Simulation summary

α-cristobalite SiO$_{2}$(101) slab terminated by 4.9 single Si–OH groups per nm² of surface, etch step (*O)3Si(NH2) + H2O(g) → (*O)2Si(NH2)(OH) + *OH (H2O breaking the Si-O back bond), 1.63 nm² cell
functional: r2SCAN+rVV10
remark: not checked against measurements
adsorption energy ΔE$_{ads}$ of the unreacted species (more negative = more strongly bound): -0.76 eV